Computed values

At the transition-state theory on r2SCAN+rVV10 level, the reaction Hf(OiPr)4 → Hf(OiPr)3* + OiPr* (Hf(OiPr)4 = tetraisopropoxohafnium) at a full inhibitor layer of acetic acid (bound by AcOH → C2H3O2* + ½ H2; 6.7 per nm²), less one molecule per cell, on bare Cu(111) (1.48 nm² cell, gas at 10 Pa) (remark: not checked against measurements; the inhibitors move aside, over an unknown barrier; with estimated vibrations) shows a log10 of the forward prefactor in s⁻¹ at 250 °C, with the adsorbed state as the initial state of 11.9 and a log10 k_fwd (k_fwd in s⁻¹, adsorbed reactant) at 250 °C of 3.3. At the transition-state theory on r2SCAN+rVV10 level, the reaction [C11H19O2]* + Ru(tmm)(CO)3 → [C11H19O2]Ru(tmm)(CO)2* + CO (Ru(tmm)(CO)3 = tricarbonyl(trimethylenemethane)ruthenium) at a full inhibitor layer of 2,2,6,6-tetramethyl-3,5-heptanedione (enol) (bound by Hthd → C11H19O2* + ½ H2; 1.7 per nm²) on bare TiN(100) (1.78 nm² cell, gas at 10 Pa) (remark: not checked against measurements; from a constrained structure, not a true saddle; with estimated vibrations) shows a log10 of the forward prefactor in s⁻¹ at 250 °C, with the adsorbed state as the initial state of 11.3 and a log10 k_fwd (k_fwd in s⁻¹, adsorbed reactant) at 250 °C of -29.7. According to transition-state theory on r2SCAN+rVV10, the reaction HfCl4 → HfCl3* + Cl* at a full inhibitor layer of butylphosphonic acid (bound by BuPO3H2 → PC4H10O3* + ½ H2; 5.7 per nm²), less one molecule per cell, on clean Ru(0001) surface (1.57 nm² cell, gas at 10 Pa) (remark: not checked against measurements; from a constrained structure, not a true saddle; the inhibitors move aside, over an unknown barrier; the reference layer relaxed to a lower form; the top may be a constrained point on the way into the layer; with estimated vibrations) has a log10 of the forward prefactor in s⁻¹ at 250 °C, with the adsorbed state as the initial state of 12.4 and a log10 k_fwd (k_fwd in s⁻¹, adsorbed reactant) at 250 °C of 0.2. At the transition-state theory on r2SCAN+rVV10 level, the reaction [C2H2N3]* + HfCp(NMe2)3 → NMe2* + [C2H2N3]Hf(C5H5)(NMe2)2* (HfCp(NMe2)3 = (cyclopentadienyl)tris(dimethylamido)hafnium) at a full inhibitor layer of 1,2,4-triazole (bound by triazole + OH* → C2H2N3* + H2O; 4.2 per nm²), less one molecule per cell, on amorphous HfO₂ with 6.7 OH/nm² (1.19 nm² cell, gas at 10 Pa) (remark: not checked against measurements; an unconfirmed saddle; one patch of a glass that a learned potential made; with estimated vibrations) shows a log10 of the forward prefactor in s⁻¹ at 250 °C, with the adsorbed state as the initial state of 9.2 and a log10 k_fwd (k_fwd in s⁻¹, adsorbed reactant) at 250 °C of -5.0.